When Sr₂Pt₃AuSn₄ (P-4m2) is calculated with MN15-L (remark: doubtful), the near-Fermi-level density of states (DOS, window half-width ≈ 0.2 eV) is 0.403 states/eV per atom.

When Ca₅Bi₂OSe (P4/mmm) is calculated with AM05, the V/N is 26.5 Å³/atom.

We ran PBEsol+D3(BJ) on AgBGe₄N₄ (P-43m) and found that its V/N is 29.9 Å³/atom.

We ran WC on SrAg₂Sn₃ (P6/mmm) (in the SrAg₂Al₃ lattice) and found that its near-Fermi-level density of states (DOS, window half-width ≈ 0.2 eV) is 0.319 states/eV per atom.

We ran PBEsol on Ti₅VAg₈ (Cmmm) (biaxially strained by +1.2% in the (001) plane) (remark: not the ground state) and found that its V/N is 16.6 Å³/atom.

We ran PET-OMat-S (machine-learned potential) on Pt₄S (P-42₁c) and found that its ΔHf is 0.14 eV/atom.

We ran r²SCAN+rVV10 on CaAg₂Si₂ (I4/mmm) (biaxially strained by -1.2% in the (100) plane) and found that its near-Fermi-level density of states (DOS, window half-width ≈ 0.2 eV) is 0.261 states/eV per atom, its strain energy per atom is 3.137 meV per atom and its average in-plane stress (σxx + σyy)/2 (tensile > 0) is -2.303 GPa.

When V5Ge3 (P63/mcm) (+1% uniaxial strain along [1-100]) is calculated with PBEsol, the net magnetic moment μ is 0.11 Bohr magnetons per atom.

When NbV₂Sb (Ama2) is calculated with PBEsol, the ΘD (elastic) is 426.6 K.

We ran MACE-MPA-0 (machine-learned potential) on SnSe₂ (P2₁/c) (remark: doubtful: it includes the strain energy of another functional's geometry) and found that its ΔHf is -0.29 eV/atom. When SnSe2 (P-3m1) is measured, the formation enthalpy is -124.7 kJ/mol (298 K).

When BiO₂ (C2/c) (biaxially strained by +3% in the (100) plane) is calculated with PBEsol, the electron effective mass m* is 0.85 m0.

When Hg₄Ag₃ (I4/mmm) is calculated with r²SCAN, the calculated electronic band gap is 0.00 eV.